- orthorhombic CsPbI₂Br (No. 62), after r2SCAN+rVV10 structural relaxation: G0W0@HSE06 calculated smallest valence-to-conduction band separation at the same k-point 3.30 eV
- CuH (P63mc): BLYP calculated smallest valence-to-conduction band separation at the same k-point 1.87 eV